First-principles data

- ZrOTe (P4/nmm), evaluated at temperature T = 600 K: r2SCAN+rVV10 lattice heat conductivity 4.9 W/(m·K), isotopically pure lattice thermal conductivity 4.9 W/(m·K), lattice thermal conductivity including grain-boundary scattering (100 nm grains) 3.4 W/(m·K), phonon thermal diffusivity Dph 2.4 mm²/s, CV/V 2.00 MJ/(m³ K), heat-capacity-weighted mean anharmonic linewidth relative to frequency (%) 3.8